Calculated properties

| Formula | Symmetry | Method | Result | observed |
|---|---|---|---|---|
| orthorhombic LaAt$_3$ | Cmcm, No. 63 | r2SCAN+rVV10 shifted to the HSE06 gap | refractive index extrapolated to infinite wavelength 2.46; high-frequency dielectric constant 6.06; index of refraction at 589 nm 2.66; Δn (long-wavelength limit) 0.129; birefringence at a wavelength of 589 nm 0.196; direct absorption onset at α = 1 μm⁻¹ 2.75 eV | - |
| tetragonal BaScHS$_2$ | P4/mmm, No. 123 | r2SCAN shifted to the HSE06 gap | refractive index extrapolated to infinite wavelength 2.40; high-frequency dielectric constant 5.76; index of refraction at 589 nm 2.61; Δn (long-wavelength limit) 0.301; birefringence at a wavelength of 589 nm 0.451; direct absorption onset at α = 1 μm⁻¹ 2.76 eV | - |
| monoclinic (H$_3$O)K(HSO$_4$)$_2$ | P2$_1$/c, No. 14 | r2SCAN shifted to the HSE06 gap | refractive index extrapolated to infinite wavelength 1.50; high-frequency dielectric constant 2.24; index of refraction at 589 nm 1.51; Δn (long-wavelength limit) 0.065; birefringence at a wavelength of 589 nm 0.067; ν$_d$ 88 | - |
| double perovskite Sr$_2$YOsO$_6$ | - | r2SCAN shifted to the HSE06 gap | refractive index extrapolated to infinite wavelength 2.13; high-frequency dielectric constant 4.56; index of refraction at 589 nm 2.26; Δn (long-wavelength limit) 0.038; birefringence at a wavelength of 589 nm 0.080; direct absorption onset at α = 1 μm⁻¹ 2.80 eV | - |
| KYO2 | P63/mmc | r2SCAN shifted to the HSE06 gap | refractive index extrapolated to infinite wavelength 1.81; high-frequency dielectric constant 3.26; index of refraction at 589 nm 1.83; Δn (long-wavelength limit) 0.068; birefringence at a wavelength of 589 nm 0.073; ν$_d$ 41 | - |
| orthorhombic Sr$_3$V$_2$H$_2$O$_5$ | Immm, No. 71 | r2SCAN shifted to the HSE06 gap | refractive index extrapolated to infinite wavelength 2.09; high-frequency dielectric constant 4.36; index of refraction at 589 nm 2.16; Δn (long-wavelength limit) 0.083; birefringence at a wavelength of 589 nm 0.092; direct absorption onset at α = 1 μm⁻¹ 3.23 eV | - |
| tetragonal CePmO$_2$Te | I4mm, No. 107 | r2SCAN shifted to the HSE06 gap | refractive index extrapolated to infinite wavelength 2.31; high-frequency dielectric constant 5.33; index of refraction at 589 nm 2.41; Δn (long-wavelength limit) 0.121; birefringence at a wavelength of 589 nm 0.137; direct absorption onset at α = 1 μm⁻¹ 2.81 eV | - |
| tetragonal Ag$_2$ZnI$_4$ | I$\bar{4}$2m, No. 121 | r2SCAN+rVV10 shifted to the HSE06 gap | refractive index extrapolated to infinite wavelength 2.12; high-frequency dielectric constant 4.49; index of refraction at 589 nm 2.21; Δn (long-wavelength limit) 0.001; birefringence at a wavelength of 589 nm 0.002; ν$_d$ 16 | - |
| monoclinic Ag$_6$Ge$_2$O$_7$ | P2$_1$, No. 4 | r2SCAN shifted to the HSE06 gap | refractive index extrapolated to infinite wavelength 2.25; high-frequency dielectric constant 5.07; index of refraction at 589 nm 2.47; Δn (long-wavelength limit) 0.058; birefringence at a wavelength of 589 nm 0.146; direct absorption onset at α = 1 μm⁻¹ 1.77 eV | - |
| monoclinic CsLiFe$_2$Br$_8$ | C2/m, No. 12 | r2SCAN+U+rVV10 shifted to the HSE06 gap | refractive index extrapolated to infinite wavelength 1.87; high-frequency dielectric constant 3.51; index of refraction at 589 nm 1.99; Δn (long-wavelength limit) 0.019; birefringence at a wavelength of 589 nm 0.034; ν$_d$ 7.8 | - |
| orthorhombic V$_2$O$_5$ | Cmcm, No. 63 | r2SCAN+rVV10 shifted to the HSE06 gap | refractive index extrapolated to infinite wavelength 2.10; high-frequency dielectric constant 4.42; index of refraction at 589 nm 2.19; Δn (long-wavelength limit) 0.066; birefringence at a wavelength of 589 nm 0.073; ν$_d$ 17 | V2O5 (Pmmn): refractive index = 2.42, electronic permittivity = 4 |
| α-Rb$_2$Al$_2$O(BO$_3$)$_2$ | - | r2SCAN shifted to the HSE06 gap | refractive index extrapolated to infinite wavelength 1.53; high-frequency dielectric constant 2.34; index of refraction at 589 nm 1.54; Δn (long-wavelength limit) 0.020; birefringence at a wavelength of 589 nm 0.021; ν$_d$ 73 | - |
| tetragonal Ba$_4$PbS$_5$ | I4, No. 79 | r2SCAN+rVV10 shifted to the HSE06 gap | refractive index extrapolated to infinite wavelength 2.28; high-frequency dielectric constant 5.18; index of refraction at 589 nm 2.41; Δn (long-wavelength limit) 0.011; birefringence at a wavelength of 589 nm 0.033; ν$_d$ 12 | - |
| hexagonal Ba$_6$Sc$_2$Ti$_4$O$_{17}$ | P6$_3$/mmc, No. 194 | r2SCAN shifted to the HSE06 gap | refractive index extrapolated to infinite wavelength 2.02; high-frequency dielectric constant 4.08; index of refraction at 589 nm 2.07; Δn (long-wavelength limit) 0.052; birefringence at a wavelength of 589 nm 0.055; ν$_d$ 31 | - |
| monoclinic Sr$_2$HoPaBi$_4$ | P2/m, No. 10 | r2SCAN+rVV10 shifted to the HSE06 gap | refractive index extrapolated to infinite wavelength 4.15; high-frequency dielectric constant 17.2; index of refraction at 589 nm 3.52; Δn (long-wavelength limit) 0.474; birefringence at a wavelength of 589 nm 0.654; direct absorption onset at α = 1 μm⁻¹ 0.52 eV | - |
| CsPbTmBr6 | P312 | r2SCAN+rVV10 shifted to the HSE06 gap | refractive index extrapolated to infinite wavelength 1.83; high-frequency dielectric constant 3.34; index of refraction at 589 nm 1.88; Δn (long-wavelength limit) 0.040; birefringence at a wavelength of 589 nm 0.049; ν$_d$ 22 | - |